Simulation summary

* SmInS3 (Pnma): HSE06 (remark: 4f levels left out) calculated least direct gap 1.90 eV, calculated band gap with spin-orbit coupling 1.66 eV
* AgCdInPo3 (Cm): r2SCAN+rVV10 bulk modulus 38 GPa
* intermetallic Pd4Au (I4/m, tetragonal): r²SCAN shear modulus 47 GPa, Young's modulus 129 GPa
* gallium aluminum nitride GaAl2N3 (Cm, monoclinic): r2SCAN+rVV10 bulk modulus 209 GPa
* YAlCO (P63mc): QSGW with the vertex band gap by QSGW with the vertex 2.76 eV, least direct gap by QSGW with the vertex 3.66 eV
* intermetallic Mn2Fe5Al (R-3m, rhombohedral), (10-14) facet: r²SCAN surface energy 1.91 J/m2
* intermetallic La2Hg3 (Cmcm, orthorhombic): r²SCAN net moment 0.13 μB/atom
* intermetallic Nb5W3 (P4/mmm, tetragonal): r2SCAN, from the optical spectrum plasma energy of the free electrons 7.21 eV